First-principles data

With DFT-r2SCAN, we obtain for the (100) surface of YO(OH) (P21/m) (ending in H over 2 O, from the bulk band edges) an E_vac − E_VBM of 5.32 eV.
Calculations on the (10-11) surface of K4HgAs2 (R-3m) (ending in K over K and As, from the bulk band edges) with DFT-HSE06 yield an E_vac − E_VBM of 2.58 eV.
With DFT-r2SCAN, we obtain for the (210) surface of MgO (top layer MgO, then MgO, from the bulk band edges) an E_vac − E_VBM of 5.60 eV. In experiments on MgO (Fm-3m), the ionisation energy is 6.7 eV (MIES).
With DFT-r2SCAN, we obtain for the (21-34) surface of ordered Sr0.5Ca0.5O (R-3m, #166) (top layer SrCaO2, then SrCaO2, from the bulk band edges) an E_vac − E_VBM of 4.11 eV.
Calculations on the (210) surface of ZnCa3O4 (P4/mmm, #123) (top layer CaZnO2, then Ca2O2, from the bulk band edges) with DFT-HSE06 yield an E_vac − E_VBM of 4.85 eV.
Calculations on the (0001) surface of ScAgP2Se6 (P-31c, #163) (top layer 3 Se, then P, from the bulk band edges) with r2SCAN+rVV10 yield an E_vac − E_VBM of 5.85 eV.
With DFT-HSE06, we obtain for the (112) surface of Ba3ZrS5 (I4/mcm) (ending in half a plane of Ba4S2 over 2 S, from the bulk band edges) an E_vac − E_VBM of 3.88 eV.
Calculations on the (021) surface of LiBS2O8 (Pc, #7) (top layer a half layer of O, then O, O (out of 3 O) and 2 O, from the bulk band edges) with DFT-HSE06 yield an E_vac − E_VBM of 10.46 eV.
Calculations on the (001) surface of MgCaSi (Pnma, #62) (top layer Ca, then Si, from the bulk band edges) with DFT-r2SCAN yield an E_vac − E_VBM of 2.41 eV.
With DFT-r2SCAN, we obtain for the (010) surface of Sn7GeO16 (Immm) (ending in 4 O over Sn7GeO8, from the bulk band edges) an E_vac − E_VBM of 8.03 eV.
Calculations on the (110) surface of SnHgAg2Se3S (Cm, #8) (top layer a half layer of Hg, then Se, from the bulk band edges) with r2SCAN+rVV10 yield an E_vac − E_VBM of 5.35 eV.
Calculations on the (100) surface of C14H14MnN10 (P21/c, #14) (top layer H (out of HN), then C, N, H, C, C, H, H, C, C, H, C, C, H, H, N, N, H, H, C, C, H, C, C, H, H, C, C, H, N, C, N, N, HN and Mn, from the bulk band edges) with r2SCAN+rVV10 yield an E_vac − E_VBM of 4.49 eV.
With DFT-HSE06, we obtain for the (110) surface of KNa2BN2 (I4/mmm) (ending in half a plane of Na over KBN2, from the bulk band edges) an E_vac − E_VBM of 2.32 eV.
With r2SCAN+rVV10, we obtain for the (110) surface of Cd4BeTe5 (I-4) (ending in half a plane of Te over Cd, from the bulk band edges) an E_vac − E_VBM of 5.87 eV.
Calculations on the (011) surface of ScPSe2S2 (P-1, #2) (top layer Se, then S, P and Sc, from the bulk band edges) with DFT-HSE06 yield an E_vac − E_VBM of 6.92 eV.
Calculations on the (101) surface of Ba2Zn3As2O2 (I4/mmm) (ending in As over Zn, from the bulk band edges) with DFT-HSE06 yield an E_vac − E_VBM of 4.03 eV.